DFT results

| Formula | Space group | System | Theory | Remark | Result | lab value |
|---|---|---|---|---|---|---|
| InCdTlBr6 | P312 | - | r2SCAN+SOC | - | computed minimum direct band gap 2.801 eV | - |
| Fe2Pd8Sb | C2/m | (100) surface, 13.3 Å film | r²SCAN | - | workfunction 4.4 eV | - |
| (1 1 0)-oriented AgAuSc surface | P4/mmm | 7.4-Å-thick slab | PBEsol | - | workfunction 4.2 eV | - |
| SrSO3 | P21/m | - | PBEsol | - | ΔH_f -2.3 eV/atom | SrSO3 (phase not stated): formation enthalpy -1177 kJ/mol (298 K) |
| BiAu4Ba | F-43m | Ga substitutional on Au, 1 out of 16 | optPBE-vdW | doubtful: it includes the strain energy of another functional's geometry | substitution energy E_sub -0.1 eV | - |
| GaRh2CaSi | I4mm | Zn substitutional on Si, 1 out of 5 | PET-OMAD-S (machine-learned potential) | - | substitution energy E_sub 1.7 eV | - |
| Pt3Ge2 | Cmcm | - | optPBE-vdW | - | density of states within about 0.4 eV of the Fermi energy 0.399 states/eV per atom | - |
| BaSi2 | R-3m | - | PBEsol | - | density of states within about 0.4 eV of the Fermi energy 0.371 states/eV per atom | - |